Calculated properties

Compound	Symmetry	System	Theory	Remark	Binding energy (positive if they attract) [eV]
cubic Cu	Fm-3m	pair of substitutional fluorine (replacing copper) and interstitial nitrogen atoms, 108-site supercell, 2.62 Å apart, sharing no host neighbours, N beside 5 Cu	PBEsol on rescaled r2SCAN geometries	not checked against measurements	0.281